Calculated properties

MgZrZn2 (P4/mmm) | DFT (r2SCAN) | DOS within ~0.2 eV of E$_{F}$ 0.480 states/eV per atom | mean Fermi speed 5.474 10⁵ m/s
tetragonal TiPt$_{2}$Cu(110) surface (P4/mmm, tetragonal), 11.4 Å thin film | hybrid DFT (HSE06) | DOS within ~0.2 eV of E$_{F}$ 0.264 states/eV per atom
tetragonal BaRhPdSb$_{2}$(100) surface (P4/nmm, tetragonal), 7.0 Å thin film | DFT (r2SCAN) | DOS within ~0.2 eV of E$_{F}$ 0.779 states/eV per atom
beta-zirconium monosilicide(100) surface (Cmcm, orthorhombic), 11.2 Å thin film | HISS | DOS within ~0.2 eV of E$_{F}$ 0.460 states/eV per atom
CrB-type LaGa (Cmcm), (100) surface, 8.9 Å film | r2SCAN+SOC | DOS within ~0.2 eV of E$_{F}$ 0.887 states/eV per atom
tetragonal V$_{2}$Pt(101) surface (I4/mmm, tetragonal), 12.9 Å thin film | HSE12 | DOS within ~0.2 eV of E$_{F}$ 0.451 states/eV per atom
tetragonal Sc$_{4}$RuCo(100) surface (I422, tetragonal), 6.3 Å thin film | N12 | DOS within ~0.2 eV of E$_{F}$ 1.090 states/eV per atom
tetragonal Ta$_{2}$W$_{3}$ (P4/mmm, tetragonal) | HSE12 | DOS within ~0.2 eV of E$_{F}$ 0.481 states/eV per atom
Y2ZrCo2 (Immm), (100) surface, 3.8 Å film | DFT (PBEsol) | DOS within ~0.2 eV of E$_{F}$ 0.919 states/eV per atom
orthorhombic SrNiAl$_{2}$ (Cmcm, orthorhombic) | DFT (PBEsol) | DOS within ~0.2 eV of E$_{F}$ 0.500 states/eV per atom | modulus of rigidity (Hill average) 40.04 GPa | modulus of elasticity (Hill average) 97.98 GPa | isotropic Poisson ratio (VRH) 0.223 | longitudinal wave velocity of the polycrystalline aggregate 5.230 km/s | transverse elastic wave velocity in the polycrystal 3.121 km/s
Cu4Si (I4/m), (110) surface, 7.9 Å film | DFT (LDA) | DOS within ~0.2 eV of E$_{F}$ 0.310 states/eV per atom
orthorhombic TiTaMo$_{3}$(100) surface (Fmm2, orthorhombic), 9.5 Å thin film | DFT (r2SCAN) | DOS within ~0.2 eV of E$_{F}$ 1.076 states/eV per atom